First-principles data

r2SCAN with half a core hole run on low-density amorphous InGaZnO4 (5.24 g/cm³), O atom (neighbours Zn at 1.93 Å (which has 3 O), In at 2.11 Å (5 O), In at 2.14 Å (5 O); 3.42 Å from the defect) at an O vacancy (charge +2; the missing O was bonded to 2 Ga and 1 Zn; nearest metals Ga at 2.2 Å, Zn at 2.3 Å, Ga at 2.6 Å, Zn at 3.0 Å and Ga at 3.3 Å), 1 eV line broadening, absolute energy scale set by the measured peak of ZnO (remark: not checked against measurements; a learned potential made the glass; the structure isn't a minimum in HSE06; includes a lasting rearrangement of the glass) finished: O K-edge absorption cross section at the 1st of 4 peaks = 0.87 Mb, maximum cross-section σ_max of O K-edge absorption peak 2 of 4 = 0.69 Mb, absolute height of the 3rd of 4 oxygen K-edge absorption peaks = 0.79 Mb, O K-edge absorption cross section at the 4th of 4 peaks = 0.70 Mb
r2SCAN with a full core hole run on amorphous indium gallium oxide with an atomic In:Ga ratio of 1:5, O atom (neighbours Ga at 1.81 Å (which has 4 O), Ga at 1.86 Å (4 O), Ga at 1.93 Å (5 O)), pristine, quenched model 5, 1 eV broadening, energies calibrated against the measured ZnO peak (remark: not checked against measurements; a learned potential made the glass) finished: O K-edge absorption cross section at the 1st of 3 peaks = 1.13 Mb, maximum cross-section σ_max of O K-edge absorption peak 2 of 3 = 1.02 Mb, absolute height of the 3rd of 3 oxygen K-edge absorption peaks = 0.48 Mb
r2SCAN with half a core hole run on amorphous In-Ga-Zn oxide (In:Ga:Zn = 1:4:1), O atom (neighbours Ga at 1.84 Å (which has 4 O), Zn at 2.03 Å (4 O), In at 2.07 Å (5 O)), defect-free, quenched sample 6, 1 eV broadening, energy scale calibrated to ZnO's measured peak (remark: not checked against measurements; a learned potential made the glass) finished: O K-edge absorption cross section at the 1st of 3 peaks = 1.00 Mb, maximum cross-section σ_max of O K-edge absorption peak 2 of 3 = 0.93 Mb, absolute height of the 3rd of 3 oxygen K-edge absorption peaks = 0.98 Mb
r2SCAN with a full core hole run on amorphous gallium zinc oxide with an atomic Ga:Zn ratio of 5:1, O atom (neighbours Ga at 1.89 Å (which has 5 O), Ga at 1.90 Å (5 O), Zn at 1.90 Å (5 O)), pristine, quenched model 2, 1 eV broadening, energies calibrated against the measured ZnO peak (remark: not checked against measurements; a learned potential made the glass) finished: O K-edge absorption cross section at the 1st of 4 peaks = 1.14 Mb, maximum cross-section σ_max of O K-edge absorption peak 2 of 4 = 0.58 Mb, absolute height of the 3rd of 4 oxygen K-edge absorption peaks = 0.90 Mb, O K-edge absorption cross section at the 4th of 4 peaks = 0.47 Mb
r2SCAN with a full core hole run on amorphous In-Ga oxide (In:Ga = 2:1), O atom (neighbours In at 2.15 Å (which has 5 O), In at 2.21 Å (5 O), In at 2.22 Å (5 O), In at 2.38 Å (6 O); 2.33 Å from the defect) at an O vacancy (charge 0; the missing O was bonded to 2 In and 1 Ga; nearest metals Ga at 1.6 Å, In at 2.0 Å, In at 2.6 Å, In at 3.1 Å and In at 3.4 Å), 1 eV broadening, energy scale calibrated to ZnO's measured peak (remark: not checked against measurements; a learned potential made the glass) finished: O K-edge absorption cross section at the 1st of 3 peaks = 1.43 Mb, maximum cross-section σ_max of O K-edge absorption peak 2 of 3 = 0.57 Mb, absolute height of the 3rd of 3 oxygen K-edge absorption peaks = 0.38 Mb
LAK with a full core hole on r2SCAN geometries run on amorphous indium zinc oxide with an atomic In:Zn ratio of 1:3, O atom (of a hydroxyl; neighbours Zn at 1.99 Å (which has 4 O), Zn at 1.99 Å (4 O), Zn at 1.99 Å (4 O); H at 1.033 Å; 1.03 Å from the defect) at interstitial H (charge +1; as a hydroxyl; nearest metals Zn at 2.4 Å, Zn at 2.4 Å, Zn at 2.5 Å, Zn at 2.5 Å and In at 3.0 Å), 1 eV line broadening, absolute energy scale set by the measured peak of ZnO (remark: not checked against measurements; a learned potential made the glass; includes a lasting rearrangement of the glass) finished: O K-edge absorption cross section at the 1st of 2 peaks = 0.83 Mb, maximum cross-section σ_max of O K-edge absorption peak 2 of 2 = 1.69 Mb